Computed values

At the DFT-r2SCAN level, NbPdW (P4/nmm) shows a bulk elastic modulus of 234 GPa. At the DFT-r2SCAN level, Ce<sub>7</sub>Rh<sub>3</sub> (P6<sub>3</sub>mc) shows a Ce 5d partial density of states at the Fermi level per eV per Ce atom of 0.79, a Ce 4f partial density of states at the Fermi level per eV per Ce atom of 1.45 and a Rh 4d partial density of states at the Fermi level per eV per Rh atom of 0.19. At the r2SCAN+rVV10 level, Ba<sub>3</sub>S<sub>9</sub>SnU<sub>2</sub> (P-3m1) shows an avg. Bader charge (Ba) of 1.60 e, an avg. Bader charge (U) of 2.08 e, an avg. Bader charge (Sn) of 1.48 e and an avg. Bader charge (S) of -1.16 e. At the DFT-r2SCAN level, Al<sub>17</sub>W<sub>4</sub> (C2/c) shows a mean atoms-in-molecules (AIM) basin volume for W of 34.0 Å^3 and a mean atoms-in-molecules (AIM) basin volume for Al of 10.7 Å^3. According to r2SCAN+U+rVV10, Cl<sub>6</sub>MnPb<sub>2</sub> (P4<sub>2</sub>/mnm) has an in-plane (ab) electron effective mass of 2.6 mₑ and an effective electron mass in the c direction of 0.94 mₑ. According to DFT-r2SCAN, Ca<sub>2</sub>NiPtSn<sub>4</sub> (Amm2) has a bulk elastic modulus of 68 GPa. According to DFT-r2SCAN, BaPt2B (Ima2) has a volume-normalized absorption cross section of a small nanosphere in water (400–700 nm) of 21 μm²/μm³ and a volume-normalized absorption cross section of a small nanosphere in water (700–1350 nm) of 6.7 μm²/μm³. According to DFT-r2SCAN, BaPtGa (P213) has a reflectivity for light of wavelength 450 nm of 40 %, a reflectivity for light of wavelength 550 nm of 47 %, a reflectivity for light of wavelength 633 nm of 38 % and a reflectivity for light of wavelength 650 nm of 37 %. According to r2SCAN+rVV10, Li<sub>2</sub>PRbSe<sub>4</sub> (I-42m) has a NN P–Se separation of 2.21 angstrom, a NN Li–Se separation of 2.67 angstrom and a NN Rb–Se separation of 3.32 angstrom. At the DFT-r2SCAN level, Au<sub>2</sub>Cu<sub>4</sub>Ga (Cmmm) shows an interband contribution to ε<sub>2</sub> at 3 eV of 9.3 and an interband contribution to ε<sub>2</sub> at 5 eV of 5.3. At the r2SCAN+U level, BiCrO<sub>5</sub>Pa (C2/c) shows an E_above_hull of 364 meV/atom, a density ρ of 7.45 g cm⁻³ and a DFT+SOC formation energy of -2.393 eV/atom. At the DFT-r2SCAN level, CoHfIrMg (F-43m) shows a bulk elastic modulus of 154 GPa.